Q: What does r2SCAN+rVV10 with HSE06 band edges give for Cu(111) on a La4O4Se3(010) substrate (remark: this method failed a lab check: a barrier's change between two metals on one substrate)?
A: The Schottky barrier to the conduction band is 0.760 eV and the Schottky barrier to the valence band is 1.47 eV.

Q: What does r2SCAN with HSE06 band edges give for K on a ZnTe(001) substrate (remark: this method failed a lab check: a barrier's change between two contacts on one III–V crystal; this method failed a lab check: a barrier's change between two nitrides or other such compounds on Si or Ge)?
A: The Schottky barrier to the conduction band is 1.33 eV and the Schottky barrier to the valence band is 0.629 eV.

Task: estimate the r2SCAN+rVV10 with HSE06 band edges result for the TlBr(110)/GaAs(110) heterojunction.
Answer: valence band discontinuity ΔEv (positive if higher in the film) -1.61 eV and conduction band discontinuity ΔEc (positive if higher in the film) -1.07 eV

Task: estimate the r2SCAN+rVV10 with HSE06 band edges result for the HgCdTe2(100) [zincblende (110)]/SrO(100) heterojunction.
Answer: valence band discontinuity ΔEv (positive if higher in the film) 1.72 eV and conduction band discontinuity ΔEc (positive if higher in the film) -2.62 eV

Q: What does r2SCAN+rVV10 give for CaCN2(11-20)/hexagonal MoTe2(0001)?
A: The work of separation per unit area is 0.364 J/m^2, the shortest film–substrate distance is 3.23 Å and the dipole potential step across the interface is -0.202 eV.

Q: What does r2SCAN give for chromium in copper at 700 K?
A: The GB segregation free energy is -0.308 eV, the lowest site segregation energy ΔE_seg is -0.399 eV and the solute misfit volume is 3.88 Å^3.

Q: What does HSE06 with spin–orbit coupling give for the interface of GaSb with HgMgSe (Hg content 18.75%) grown on GaSb(110)?
A: The valence band discontinuity ΔEv (positive if higher in the first layer) is 1.90 eV, the calculated bandgap of the first layer is 0.593 eV and the calculated bandgap of the second layer is 2.25 eV.

Task: estimate the r2SCAN+rVV10 result for a Cu3Au(111)/anatase-structured TiO2(101) stack.
Answer: interfacial distance 2.07 Å

Q: What does r2SCAN+rVV10 give for an Ag(001)/Ta-ended tungsten carbide-structured TaN(0001) stack?
A: The interface separation energy is 3.47 J/m^2, the work of adhesion Wad (at most 2γ_metal) is 2.59 J/m^2, the contact angle θ is 0 degrees and the interfacial distance is 2.33 Å.

Q: What does r2SCAN+rVV10 with HSE06 band edges give for the TeO2(110)/SrZnF4(112) heterojunction?
A: The valence band discontinuity ΔEv (positive if higher in the film) is 3.02 eV and the conduction band discontinuity ΔEc (positive if higher in the film) is -0.513 eV.

Task: estimate the r2SCAN+rVV10 result for Nb3Ge(111)/hexagonal Si3N4(0001) (remark: this method failed a lab check: work of separation).
Answer: work of separation per unit area 3.78 J/m^2

Q: What does r2SCAN+rVV10 with HSE06 band edges give for the BiPO4(0001)/MoSe2(0001) heterojunction?
A: The valence band discontinuity ΔEv (positive if higher in the film) is -1.95 eV and the conduction band discontinuity ΔEc (positive if higher in the film) is 1.74 eV.

Q: What does r2SCAN+rVV10 give for P21/c La2SiO5(010) on C2/m Zn2V2O7(021)?
A: The work of separation per unit area is 1.09 J/m^2, the shortest film–substrate distance is 1.88 Å and the dipole potential step across the interface is -0.982 eV.

Task: estimate the r2SCAN+rVV10 with HSE06 band edges result for the CsPbF3(110)/Ag2GeO3(001) heterojunction.
Answer: valence band discontinuity ΔEv (positive if higher in the film) 0.663 eV and conduction band discontinuity ΔEc (positive if higher in the film) 2.19 eV

Q: What does a learned potential, on a structure that it relaxed and DFT didn't give for TaB in Cmcm (partner: MgO(001))?
A: The Wad on MgO(001) (MLIP energies and relaxed geometry, no DFT relaxation) is 1.40 J/m^2, the wetting ratio with MgO(001) from a machine-learned potential (structure relaxed with that potential, not with DFT) is 0.15 and the MLIP-predicted interfacial energy γ with MgO(001) for a geometry optimized by the MLIP rather than DFT is 4.40 J/m^2.

Task: estimate the HSE06 with r2SCAN's spin-orbit shift result for TiNBr on In2Se3-tet (remark: unreliable, as it has next to no gap).
Answer: calculated bandgap of the bottom layer 1.50 eV and calculated bandgap of the top layer 1.60 eV

Q: What does r2SCAN+rVV10 with HSE06 band edges give for an In(101)/AlF3(11−20) stack?
A: The Schottky barrier to the conduction band is 0.877 eV.

Q: What does r2SCAN+rVV10 with HSE06 band edges give for Cu6Sn5(001) on a SrO(100) substrate (remark: this method failed a lab check: a barrier's change between two metals on one substrate)?
A: The Schottky barrier to the conduction band is 1.89 eV and the Schottky barrier to the valence band is 2.89 eV.

Q: What does r2SCAN+rVV10 with HSE06 band edges give for Fm-3m Ag(100) on Immm Na2PtO2(011), fit 4 (remark: this method failed a lab check: a barrier's change between two metals on one substrate)?
A: The Schottky barrier to the conduction band is 2.31 eV and the Schottky barrier to the valence band is 0.877 eV.

Q: What does r2SCAN+rVV10 give for Nb2Ti2BaO6 in P4/mmm?
A: The interfacial adhesion work W_adh with Ag(111) at the r²SCAN+rVV10 level is 0.95 J/m^2 and the wetting ratio with the silver (111) surface calculated using r2SCAN with the rVV10 van der Waals correction is 0.40.

Task: estimate the r2SCAN+rVV10 with HSE06 band edges result for the K2Se3(110)/CuGaS2(101) heterojunction, lattice match 2.
Answer: valence band discontinuity ΔEv (positive if higher in the film) -0.0711 eV and conduction band discontinuity ΔEc (positive if higher in the film) -0.771 eV

Task: estimate the r2SCAN+rVV10 with HSE06 band edges result for the LaYO3(110)/Ba3Nb2O8(0001) heterojunction.
Answer: valence band discontinuity ΔEv (positive if higher in the film) 1.76 eV and conduction band discontinuity ΔEc (positive if higher in the film) 1.93 eV

Task: estimate the r2SCAN+rVV10 with HSE06 band edges result for the CaH2(011)/GaAs(110) heterojunction.
Answer: valence band discontinuity ΔEv (positive if higher in the film) -2.20 eV and conduction band discontinuity ΔEc (positive if higher in the film) 0.621 eV

As measured, Ni on Al2O3 has a work of adhesion of 0.518 J/m² (polycrystal, solid metal, sintered at 1400 C in Ar).
Task: estimate the r2SCAN+rVV10 result for a Ni(001)/corundum-structured Al2O3(01−12) stack (remark: this method failed a lab check: a work of adhesion's change between two substrates).
Answer: interface separation energy 1.61 J/m^2, work of adhesion Wad (at most 2γ_metal) 1.61 J/m^2 and contact angle θ 117 degrees

Q: What does r2SCAN+rVV10 with HSE06 band edges give for C2/c LaNbO4(110) on Pmn21 Cu2MgSiSe4(010)?
A: The valence band discontinuity ΔEv (positive if higher in the film) is -1.65 eV and the conduction band discontinuity ΔEc (positive if higher in the film) is 1.49 eV.

Task: estimate the r2SCAN+rVV10 result for Na(100)/BaNiO3(11-20) (remark: this method failed a lab check: work of separation).
Answer: work of separation per unit area 1.36 J/m^2

Q: What does r2SCAN+rVV10 with HSE06 band edges give for Fd-3m La2Hf2O7(110) on F-43m YNiBi(110)?
A: The valence band discontinuity ΔEv (positive if higher in the film) is -4.81 eV and the conduction band discontinuity ΔEc (positive if higher in the film) is 0.871 eV.

Task: estimate the r2SCAN+rVV10 result for LuN(100)/Al5C3N(0001).
Answer: work of separation per unit area 1.15 J/m^2, shortest film–substrate distance 2.11 Å and dipole potential step across the interface -0.679 eV

Q: What does r2SCAN+rVV10 give for TiN(100)/Mo2N(001)?
A: The work of separation per unit area is 3.92 J/m^2, the shortest film–substrate distance is 2.09 Å and the work function of the film minus that of the substrate is -0.937 eV.

Q: What does r2SCAN+rVV10 give for YScO3(001)/CuInSe2(110)?
A: The work of separation per unit area is 1.19 J/m^2, the shortest film–substrate distance is 1.93 Å and the dipole potential step across the interface is -1.34 eV.

Q: What does r2SCAN+rVV10 give for La2SiO5(100)/SrZnF4(112)?
A: The work of separation per unit area is 1.30 J/m^2, the shortest film–substrate distance is 2.41 Å and the dipole potential step across the interface is -0.665 eV.

Q: What does r2SCAN+rVV10 give for Bi2Pd2Sr in P21/m?
A: The G is 17 GPa and the Young's modulus is 47 GPa.